{"compound": "CH3CH(CH3)NC(CH3)NC(CH3)CH3* → CH3CH(CH3)NC(CH3)N* + CH3CCH3* on the Al/Cu-terminated θ-CuAl2(101) surface", "method": "r2SCAN+rVV10//rev-vdW-DF2", "remark": "the same calculation in rev-vdW-DF2 missed its lab check", "activation energy (E_a) relative to the adsorbed reactant state [eV]": 0.88, "E_TS relative to the gas-phase reactant [eV]": -1.69}
{"compound": "the reaction Mo(cyclo[CCHCHCHCHCH])(C6H6)* → Mo(C6H6)* + cyclo[CCHCHCHCHCH]* on Mo/Si-terminated tetragonal MoSi2(110)", "method": "optB88-vdW//rev-vdW-DF2", "remark": "the same calculation in rev-vdW-DF2 missed its lab check", "activation energy (E_a) relative to the adsorbed reactant state [eV]": 0.73}
{"compound": "reaction Ni(cyclo[C(CHCH3)CHCHCHCH])(EtCp)* → Ni(EtCp)* + cyclo[C(CHCH3)CHCHCHCH]* on Al-terminated NiAl(100)", "method": "rev-vdW-DF2", "remark": "this method missed its lab check; a bond is so stretched that an adsorbate may be little more than its pieces", "activation energy (E_a) relative to the adsorbed reactant state [eV]": 0.63}
{"compound": "decomposition of adsorbed CH3C(C)CH to adsorbed CH3CC and adsorbed CH on Al/Ru-terminated RuAl(110)", "method": "RPBE//rev-vdW-DF2", "activation energy (E_a) relative to the adsorbed reactant state [eV]": 0.83}
{"compound": "decomposition of adsorbed RhCl(CO)2 to adsorbed RhCl(CO) and adsorbed CO on Rh(211) with 5.6 preadsorbed Al atoms per nm²", "system": "cell cross-section 1.07 nm^2", "method": "r2SCAN+rVV10//rev-vdW-DF2", "remark": "the same calculation in rev-vdW-DF2 missed its lab check on clean surfaces' barriers; a ligand is bound by another atom than usual; an adsorbed state may be short-lived; it may split as it lands; the slab's lower magnetic state isn't used", "activation energy (E_a) relative to the adsorbed reactant state [eV]": 0.07}
{"compound": "N2H4* → 2 NH2* on C2H5-precovered Ru(0001) (5.9 C2H5/nm²)", "system": "cell cross-section 1.02 nm^2", "method": "rev-vdW-DF2", "remark": "this method missed its lab check on clean surfaces' barriers", "activation energy (E_a) relative to the adsorbed reactant state [eV]": 0.32, "E_a,rev (from separately adsorbed products) [eV]": 1.77, "TS energy shift, covered minus clean surface, gas-referenced [eV]": 1.22}
{"compound": "loss of one H atom from adsorbed CHCC to the surface, forming CCC* and H*, on Si-terminated Mo5Si3(110)", "method": "optB88-vdW//rev-vdW-DF2", "remark": "the same calculation in rev-vdW-DF2 missed its lab check", "activation energy (E_a) relative to the adsorbed reactant state [eV]": 1.12}
{"compound": "CH3Br(ads) → CH3(ads) + Br(ads) on C54-TiSi2(131) (Si/Ti termination, a < b < c)", "method": "optB88-vdW//rev-vdW-DF2", "remark": "the same calculation in rev-vdW-DF2 missed its lab check", "activation energy (E_a) relative to the adsorbed reactant state [eV]": 0.48, "E_TS relative to the gas-phase reactant [eV]": -0.56}
{"compound": "the reaction MoH2Cp2* → MoH2(Cp)* + (Cp)* on Mo(110) precovered with 11.4 NH per nm²", "system": "1.75 nm² cell", "method": "RPBE//rev-vdW-DF2", "remark": "it may split as it lands; the reactant is unbound in this method, so this means little", "activation energy (E_a) relative to the adsorbed reactant state [eV]": 2.67}
{"compound": "formation of COOH* and H* from HCOOH* on the Ir(111) slab with EtCp preadsorbed at a surface density of 1.2 nm⁻²", "system": "cell cross-section 1.61 nm^2", "method": "r2SCAN+rVV10//rev-vdW-DF2", "remark": "the same calculation in rev-vdW-DF2 missed its lab check on clean surfaces' barriers", "activation energy (E_a) relative to the adsorbed reactant state [eV]": 0.58, "E_a,rev (from separately adsorbed products) [eV]": 1.50}
{"compound": "the reaction Cu(CH3C(O)CHC(CH2)O)(acac)* → Cu(acac)* + CH3C(O)CHC(CH2)O* on Al/Cu-terminated η2-CuAl(001) (axes b < c < a)", "system": "acac: acetylacetonate", "method": "rev-vdW-DF2", "remark": "this method missed its lab check", "activation energy (E_a) relative to the adsorbed reactant state [eV]": 1.26}
{"compound": "the reaction cyclo[C(O)CCHCH2CHCCH2CH2]* → CCHCH2CHCCH2CH2CO* on Pt(111)", "method": "rev-vdW-DF2", "remark": "this method missed its lab check", "activation energy (E_a) relative to the adsorbed reactant state [eV]": 0.97}
{"compound": "reaction SiH3* → SiH2* + H* on Si-terminated IrSi(011) (axes b < a < c) precovered with 15.3 Si per nm²", "system": "cell cross-section 1.57 nm^2", "method": "RPBE//rev-vdW-DF2", "remark": "the layer is metastable", "activation energy (E_a) relative to the adsorbed reactant state [eV]": 0.91}
{"compound": "splitting of surface-bound AlI3 into adsorbed AlI2 and one iodine adatom on the aluminum-terminated (110) face of Al3Ti precovered with 10.0 chlorine atoms per square nanometer", "system": "cell cross-section 1.4 nm^2", "method": "RPBE//rev-vdW-DF2", "remark": "the surface itself rearranges; the layer has a lower arrangement that the search missed; may include a further rebuilding of the surface; the reactant is unbound in this method, so this means little", "activation energy (E_a) relative to the adsorbed reactant state [eV]": 1.40}
{"compound": "reaction Sc(N(CH3)2)3* → Sc(N(CH3)2)2* + N(CH3)2* on Al/Sc-terminated Al3Sc(111) precovered with 15.3 Al per nm²", "system": "cell cross-section 2.03 nm^2", "method": "optB88-vdW//rev-vdW-DF2", "remark": "the same calculation in rev-vdW-DF2 missed its lab check on clean surfaces' barriers; the surface itself rearranges; an adsorbed state may be short-lived; only an estimate, as no saddle converged", "activation energy (E_a) relative to the adsorbed reactant state [eV]": 0.95}
{"compound": "reaction Co(acac)2* → Co(CH3C(O)CHC(CH2)O)(acac)* + H* on Co/Si-terminated CoSi(100) precovered with 6.4 Cl per nm²", "system": "1.56 nm² cell, acac: acetylacetonate", "method": "r2SCAN+rVV10//rev-vdW-DF2", "remark": "the same calculation in rev-vdW-DF2 missed its lab check on clean surfaces' barriers; the energy of spin polarization is rev-vdW-DF2's; the slab's lower magnetic state isn't used; may be off by tenths of an eV, from the treatment of spin; may be bound too weakly, as this method favours another spin", "activation energy (E_a) relative to the adsorbed reactant state [eV]": 1.33}
{"compound": "chlorine transfer from adsorbed SiBrCl2 to the Si-terminated HfSi(210) surface (b < c < a setting) to form adsorbed SiBrCl", "method": "r2SCAN+rVV10//rev-vdW-DF2", "remark": "the same calculation in rev-vdW-DF2 missed its lab check", "activation energy (E_a) relative to the adsorbed reactant state [eV]": 0.14}
{"compound": "the reaction CH3CHCH* → CH3CCH* + H* on Ni/Si-terminated NiSi(010) (axes b < a < c)", "method": "r2SCAN+rVV10//rev-vdW-DF2", "remark": "the same calculation in rev-vdW-DF2 missed its lab check", "activation energy (E_a) relative to the adsorbed reactant state [eV]": 0.72}
{"compound": "dissociation of adsorbed AlH(CH3)2 into adsorbed Al(CH3)2 and H on Al/Rh-terminated RhAl(110) with 15.8 preadsorbed Al atoms per nm²", "system": "cell cross-section 1.01 nm^2", "method": "r2SCAN+rVV10//rev-vdW-DF2", "remark": "the same calculation in rev-vdW-DF2 missed its lab check on clean surfaces' barriers; the surface itself rearranges", "activation energy (E_a) relative to the adsorbed reactant state [eV]": 0.36, "E_a,rev (from separately adsorbed products) [eV]": 0.09, "E_TS relative to the gas-phase reactant [eV]": -1.18}
{"compound": "Hf(NH3)Br2* → Hf(HBr)(NH2)Br* on Hf/N-terminated HfN(100)", "method": "rev-vdW-DF2", "remark": "this method missed its lab check; only an estimate, as no saddle converged", "activation energy (E_a) relative to the adsorbed reactant state [eV]": 1.60}